Calculated properties

Calculations on MgSiAs2 (Pna21) with r2SCAN yield a cell volume per atom of 23.5 Å3/atom. With HSE12s+SOC, we obtain for W2ZrC (#194) a cell volume per atom of 14.8 Å3/atom. With r2SCAN, we obtain for CdMgSeS (#109) a cell volume per atom of 20.5 Å3/atom. Calculations on AgPt2Zr (#123) with PBEsol yield a computed band-gap energy of 0.00 eV. With MS-PBEl, we obtain for ZnNi2CaSr (#44) a cell volume per atom of 21.0 Å3/atom. With HSE06, we obtain for Ga3AgLa2 (#156) a cell volume per atom of 24.1 Å3/atom. With HSE06, we obtain for PdRhTi4 (#123) a DOS within ~0.2 eV of E_F of 0.452 states/eV per atom. With r2SCAN, we obtain for KGeP (P3m1) a ΔH_f of -0.36 eV atom⁻¹.